First-principles data

1. Fe cluster with 5 atoms on Ti(0001), lowest form found, unreacted with the surface: RPBE (remark: the same calculation in r2SCAN+rVV10 missed its lab check; a larger cell may hold a lower, longer shape; rests on an intact structure that is metastable against reacting with the surface; the slab's magnetism may be an artefact; its magnetic state differs between methods) reaction energy for dissociation into adsorbed fragments of 3 and 2 atoms 0.46 eV
2. cluster of 5 nickel atoms on a bare (10-10)-oriented wurtzite ZnO substrate, lowest form found, unreacted with the surface: DFT (PBEsol) (remark: the same calculation in r2SCAN+rVV10 missed its lab check; rests on an intact structure that is metastable against reacting with the surface) reaction energy for dissociation into adsorbed fragments of 3 and 2 atoms 1.67 eV